{"compound": "methylated a-SiO₂ slab modeling SiOCH, bearing 2.8 Si-CH₃ groups and 1.4 OH groups per nm²", "system": "reaction OH* + MeSH → SMe* + H2O (MeSH = methanethiol), 1.45 nm² cell", "method": "HSE06-D3(BJ)//r2SCAN+rVV10", "remark": "not checked against measurements; one patch of a glass that a learned potential made; the slab may have a lower form", "reaction energy from the separated reactants to the adsorbed products [eV]": 0.01, "ΔEr for non-interacting reactants going to non-interacting products [eV]": 0.31, "desorption energy E_des of the gas-phase product [eV]": 0.30}
{"compound": "the reaction MoO2(C2H4)F* → MoO2F* + C2H4* on Mo(110)", "method": "r2SCAN+rVV10//rev-vdW-DF2", "remark": "this method puts whole depositions too far uphill", "ΔE of reaction with adsorbates at infinite separation [eV]": -0.20}
{"compound": "cyclo[C(CHCH₃)CHCHCHCH](ads) + O(ads) → cyclo[C(CHCH₂)CHCHCHCH](ads) + OH(ads) on Ir(211)", "method": "RPBE//rev-vdW-DF2", "remark": "not checked against measurements", "ΔE of reaction with adsorbates at infinite separation [eV]": -0.25}
{"compound": "loss of one H atom from adsorbed CH₂NC to the Rh(111) surface, leaving CHNC* and H*", "method": "rev-vdW-DF2", "remark": "not checked against measurements", "ΔE of reaction with adsorbates at infinite separation [eV]": 0.16}
{"compound": "the reaction CH3NHCHCH2* → CH3NHCCH2* + H* on Ni(111)", "method": "RPBE//rev-vdW-DF2", "remark": "not checked against measurements", "ΔE of reaction with adsorbates at infinite separation [eV]": 0.13}
{"compound": "amorphous Si₃N₄, surface groups: 4.3 NH₂/nm² + 4.3 NH/nm²", "system": "reaction N-H* + butanal → N-(butanal·H)*, 1.16 nm² cell", "method": "rev-vdW-DF2//r2SCAN+rVV10", "remark": "not checked against measurements; includes a surface proton's move; its edge-sharing tetrahedra may be unusually reactive; one patch of a glass that a learned potential made; the slab has a lower form", "E(adsorbed products) − E(separated reactants), with the surface annealed [eV]": -0.23}
{"compound": "OH-terminated amorphous Al₂O₃ (7.2 OH nm⁻²)", "system": "reaction [C2H5O]* + Mo(NtBu)2(NMe2)2 → NMe2* + [C2H5O]Mo(NtBu)2(NMe2) (Mo(NtBu)2(NMe2)2 = bis(tert-butylimido)bis(dimethylamido)molybdenum) at a full inhibitor layer of ethanol (bound by EtOH + OH* → C2H5O* + H2O; 5.4 per nm²), 1.11 nm² cell", "method": "rev-vdW-DF2//r2SCAN+rVV10", "remark": "not checked against measurements; in the adsorbed product the ligand only bridges to the surface; one patch of a glass that a learned potential made; the slab has a lower form", "reaction energy from the separated reactants to the adsorbed products [eV]": 0.92}
{"compound": "loss of one H atom from adsorbed CH₂CHCH to the Cu(111) surface, leaving CH₂CCH* and H*", "method": "r2SCAN+rVV10//rev-vdW-DF2", "remark": "not checked against measurements", "ΔE of reaction with adsorbates at infinite separation [eV]": 0.32}
{"compound": "CH₂_ads → CH_ads + H_ads on silicon-terminated TiSi₂(111) with the C54 structure", "method": "RPBE//rev-vdW-DF2", "remark": "not checked against measurements", "ΔE of reaction with adsorbates at infinite separation [eV]": 0.08}
{"compound": "decomposition of chemisorbed or physisorbed CH₃CHCH to surface-bound CH₃CCH and H on Co/Si-terminated CoSi(100)", "method": "rev-vdW-DF2", "remark": "not checked against measurements", "ΔE of reaction with adsorbates at infinite separation [eV]": 0.79}
{"compound": "otherwise clean Si₀.₅Ge₀.₅(001)-(2×1) strained to the Si lattice constant (−2.0%)", "system": "reaction SiH2Cl* → SiHCl* + H* (decomposition of an adsorbed fragment; the group's H moves to a surface Si atom that is two bonds from its site, and its Si atom bonds to a surface Ge atom that is two bonds from its site) at the two atoms of one dimer (Si-SiH2Cl and Si-Cl), 2.36 nm² cell", "method": "r2SCAN+rVV10", "remark": "not checked against measurements; a state with two lone dangling bonds may have a lower, spin-polarized form; one random arrangement of the alloy", "energy of reaction [eV]": -0.39}
{"compound": "scission of CH₃OH* into CH₃O* and H* on Si-terminated MnP-type RhSi(011) (cell axes ordered b < a < c)", "method": "r2SCAN+rVV10//rev-vdW-DF2", "remark": "not checked against measurements", "ΔE of reaction with adsorbates at infinite separation [eV]": -0.81}